Calculated properties

bixbyite In2O3 [Ia-3], Hf on In's site next to Mg on In's site, charge +1, spin 1/2, on the In site with 6 O at a mean 2.18 Å and the In site with 6 O at a mean 2.19 Å, about C1 symmetry, nucleus: In with 6 O at 2.12 to 2.29 Å, 2.29 Å from the atom with the most spin by DD-PBE0 on HSE06 geometries (remark: the isotropic part lacks core polarization) => ¹¹⁵In isotropic hyperfine constant -48.6 MHz, axial component of the ¹¹⁵In hyperfine tensor, (A∥ − a_iso)/2 -2.21 MHz